Calculated properties

formula & system & method & remark & shortest interfacial O-Mo bond, adsorbate O to substrate Mo [Å] \\
\hline
acetylacetone (enol) adsorbed on Mo(110), with half a layer of O in threefold hollows (2×1) & coverage 0.89 per nm², intact & rev-vdW-DF2 & at best metastable, as a reacted form is lower in r2SCAN+rVV10 & 2.24 \\